[DFT-r2SCAN] ordered Hg₀.₂₅Zn₀.₇₅O [Pmn2₁]: shear modulus G = 29 GPa, tensile modulus = 81 GPa
[DFT-r2SCAN] Zr2MoAl3 [P4/mmm]: shear modulus G = 57 GPa, tensile modulus = 147 GPa